compound, system, functional, calculated pre-reaction bandgap of the thin slab with surface states included [eV], calculated electronic gap of the thin slab model with its surface states following the reaction and release of any volatile product [eV]
OH-terminated α-cristobalite SiO2(101) with 4.9 OH nm⁻² as single silanols, "reaction O-H* + ScCp3 → O-Sc(C5H5)2* + CpH (first ligand exchange), 1.63 nm² cell", r2SCAN+rVV10, 6.71, 3.31